Calculated properties

a Ge dangling bond (backed by two Si and one Ge) with N in place of the Ge near the interface of SiO2 on relaxed Si0.5Ge0.5(001) (d_int = 0.9 Å (in Si0.5Ge0.5, from interface #1)) was studied in HSE06 (remark: one site in one model; one charge is only metastable; this method missed its lab check), where its 0/-1 CTL relative to the Si0.5Ge0.5 VBM equals 1.10 eV, its 0/-2 CTL relative to the Si0.5Ge0.5 VBM equals 1.05 eV and its -1/-2 CTL relative to the Si0.5Ge0.5 VBM equals 1.01 eV.
interstitial O near the interface of HfO2/SiO2 on Si0.5Ge0.5(001) strained to Si (0.8 Å into the amorphous SiO2 from interface 1, the upper (001) face of Si0.5Ge0.5 against SiO2, bonded to 2 Si at charge 0, bonded to 2 Si at charge -2) was studied in HISS (remark: one site in one model; its rebonding leaves an atom further out short of a bond; not converged with the cell's size; the same calculation in HSE06 missed its lab check), where its 0/-1 CTL relative to the Si0.5Ge0.5 VBM equals 0.66 eV.